Computed values

GaAl3N4 in P-43m, neutral N vacancy, 32-atom cell | PBE+rVV10L | total magnetization of the cell: 0.996 Bohr magnetons | maximum atom-resolved spin moment: 0.160 Bohr magnetons